First-principles data

PET-OMat-S (machine-learned potential) run on ScCoTe(110) (#216), 8.4 Å film finished: surface energy = 1.08 J/m2
DFT (PBE) run on zincblende Si0.5Ge0.5(110), 11.9 Å film, hydrogen-capped finished: surface energy relative to the bulk and H2 molecules = 0.230 J/m²